DFT results

| crystal | system | functional | remark | relative stacking energy (AbA BaC set to zero) [meV per unit cell] | vertical distance between the nearest atomic planes of adjacent layers [Å] | change in electrostatic potential from the bottom vacuum to the top vacuum [mV] |
|---|---|---|---|---|---|---|
| antiparallel-stacked heterobilayer of ZrS₂ atop H-phase MoTe₂ with the stacking sequence AbA AcB | site order bottom to top, uppercase = anion, coherently strained layers | DFT-LDA | not checked against measurements; rough, as the gap is nearly or fully closed | 66.37 | 3.640 | -500.5 |